Compound	System	Functional	Remark	Minimum Ru-Al distance [angstrom]	Minimum Ru-Ni distance [angstrom]	Nearest-neighbour Ru–Ru spacing (minimum) [angstrom]	Q_Bader of solute Ru [e]	Δδn (normal expansion, relative to clean GB) [angstrom]
Σ5 (310)[001] symmetric tilt GB in CsCl-type NiAl with Ru on Al sites	3.86 solute atoms per nm²	r²SCAN	the solute changed the boundary's structure	2.36	2.54	2.86	-0.92	-0.04